trigonal K4Pd3Se2 in P-3m1
functional: DFT-r2SCAN
crystal density: 4.44 g cm⁻³
formation energy with respect to competing phases: 157 meV atom⁻¹
E_coh per atom: 3.02 eV/atom

Ti2W8Se13S16 in P-1
functional: DFT-HSE06
theoretical direct gap E_g^dir: 1.21 eV

hexagonal Ga2Mo in P6_222
functional: DFT-HSE06
total magnetic moment per atom: 0.14 μB per atom

trigonal Ge8S12Sn in P312
functional: DFT-r2SCAN
crystal density: 3.18 g cm⁻³
E_coh per atom: 3.59 eV/atom

Tc3CoGe4 in R3
functional: DFT-r2SCAN
atomic volume: 14.1 A^3/atom

orthorhombic FeMn2Nb2Si in Cmcm
functional: DFT-r2SCAN
bulk modulus: 170 GPa

orthorhombic Al6As8MgSi in Pmn2_1
functional: DFT-HSE06
theoretical band gap E_g: 1.94 eV

ilmenite-type zinc metasilicate in R-3, interstitial Na atom
functional: r2SCAN, against HSE06's band edges
donor energy level below the bottom of the conduction band: 0.23 eV
ionisation energy of the defect's deepest level with respect to the closer band edge: 0.23 eV

trigonal Ca4Mg2S3Sb2 in P-3m1
functional: DFT-HSE06
theoretical band gap E_g: 1.41 eV

(001) monoclinic CsHf5S24Sc9 surface in P2/m
functional: r2SCAN+rVV10
E_vac − E_VBM: 5.05 eV

(100) full-Heusler AsCo2Mn surface
functional: DFT-r2SCAN
WF: 4.86 eV

orthorhombic NiPtW in Pmmn
functional: DFT-r2SCAN
shear modulus μ: 129 GPa
Young's modulus: 338 GPa

ScB4 in P4/mbm
functional: DFT-r2SCAN
shear modulus μ: 106 GPa
Young's modulus: 266 GPa

(001) tetragonal Ni11Ta3Te2 surface in I4/mmm, non-spin-polarized
functional: DFT-r2SCAN
E_surf: 0.08 J/m2

(101) monoclinic Bi8Ni4Pb4Tl surface in Pm, non-spin-polarized
functional: DFT-r2SCAN
E_surf: 0.12 J/m2

Sr3MgCdSb2Te2 in P3m1, (11-20) surface
functional: r2SCAN+rVV10
E_surf: 0.71 J/m2

orthorhombic CrO4Ti in Cmmm
functional: DFT-r2SCAN
crystal density: 4.54 g cm⁻³
formation energy with respect to competing phases: 53 meV atom⁻¹
E_coh per atom: 5.96 eV/atom
DOS at the Fermi level: 0.13 per eV per atom

rhombohedral BaNa2Pb2Se3Te in R3m
functional: HSE06 with spin-orbit coupling
theoretical band gap E_g: 1.51 eV

(102) tetragonal Ba2O surface in P4/nmm
functional: r2SCAN+rVV10
WF: 2.21 eV

NaIrO3 in Cmcm, (010) surface, slab: large
functional: DFT-r2SCAN
r2SCAN-calculated oxygen adsorption energy ΔE_O: 3.00 eV

rhombohedral Bi6O12Te in R-3
functional: r2SCAN+rVV10
total magnetic moment per atom: 0.00 μB per atom

tetragonal AlGeLaO6Sr in P4mm
functional: DFT-PBEsol
crystal density: 6.40 g cm⁻³
formation energy with respect to competing phases: 21 meV atom⁻¹

orthorhombic As8Ba4O4TaTi7 in Pmmm
functional: DFT-r2SCAN
crystal density: 5.89 g cm⁻³
formation energy with respect to competing phases: 27 meV atom⁻¹
E_coh per atom: 5.22 eV/atom
DOS at the Fermi level: 0.26 per eV per atom

Ag32SbO16N15S8 in P1
functional: DFT-r2SCAN
atomic volume: 15.6 A^3/atom

monoclinic BiO7VW in P2_1
functional: DFT-HSE06
theoretical band gap E_g: 2.61 eV

orthorhombic In6Ir3Te in Fmm2
functional: DFT-r2SCAN
total magnetic moment per atom: 0.00 μB per atom

tetragonal AlGeLiN4Si in I-4
functional: DFT-r2SCAN
formation energy per atom: -1.05 eV/atom

CaGeO3 in I41/a
functional: DFT-HSE06
theoretical band gap E_g: 4.58 eV

KSrZnSiC6 in P-6m2
functional: DFT-r2SCAN
bulk modulus: 88 GPa

Sc2(SeO3)3 in P63/m
functional: DFT-HSE06
theoretical band gap E_g: 5.78 eV

tetragonal GaRh3Sb in P4/nmm, compare: mixture
functional: BEEF-vdW against the same mixture relaxed again
formation energy from competing phases (BEEF-vdW): 18 meV atom⁻¹

monoclinic Ir4Pt4TaW3 in C2/m
functional: DFT-r2SCAN
total magnetic moment per atom: 0.00 μB per atom